Calculated properties

Compound & System & Theory & Remark & Initial-state O 1s core-level shift (CLS) from the mean O binding energy in the defect-free film [eV] & O 1s binding energy shift in the initial-state approximation, relative to the same atom without the defect [eV] \\
\hline
amorphous multicomponent oxide with In, Ga and Zn cations in a mole ratio of 1:2:1 & O atom (bonded to 1 In and 2 Ga; 2.88 Å from the defect) at an O vacancy holding one H (charge +1; as H on metal; the missing O was bonded to 1 In and 2 Ga; nearest metals Ga at 1.8 Å, In at 2.3 Å, Zn at 2.8 Å, Zn at 2.8 Å and Zn at 3.1 Å) & DFT-r2SCAN & not checked against measurements; a learned potential made the glass; without the cell's charged background, about 0.2 eV higher per unit of positive charge; with the core hole its sign may differ & -0.51 & -0.03 \\
amorphous multicomponent oxide with In, Ga and Zn cations in a mole ratio of 1:3:2 & O atom (bonded to 1 Ga and 2 Zn; 3.14 Å from the defect) at interstitial H (charge -1; as H on metal; nearest metals Zn at 1.8 Å, In at 2.0 Å, Zn at 2.0 Å, Ga at 3.1 Å and Zn at 3.6 Å) & DFT-r2SCAN & not checked against measurements; a learned potential made the glass; usually not the lowest form at this charge; includes a lasting rearrangement of the glass; without the cell's charged background, about 0.2 eV higher per unit of positive charge; with the core hole its sign may differ & -0.13 & 0.14 \\
a-Ga-Zn-O (cation ratio Ga:Zn = 1:1) & O atom (bonded to 3 Ga and 1 Zn; 3.30 Å from the defect) at interstitial H (charge -1; as a hydroxyl; nearest metals Ga at 2.4 Å, Zn at 2.5 Å, Zn at 2.5 Å, Ga at 2.8 Å and Ga at 3.0 Å) & DFT-r2SCAN & not checked against measurements; a learned potential made the glass; metals trap two of the electrons; without the cell's charged background, about 0.2 eV higher per unit of positive charge; with the core hole its sign may differ & 0.09 & -0.24 \\
amorphous In-Ga oxide (In:Ga = 1:2) & O atom (bonded to 2 In and 1 Ga; 3.43 Å from the defect) at an O vacancy holding two H (charge 0; as two H on metals; the missing O was bonded to 1 In and 2 Ga; nearest metals Ga at 2.0 Å, Ga at 2.2 Å, In at 2.3 Å, Ga at 2.8 Å and Ga at 3.5 Å) & DFT-r2SCAN & not checked against measurements; a learned potential made the glass; with the core hole its sign may differ & -0.78 & 0.01 \\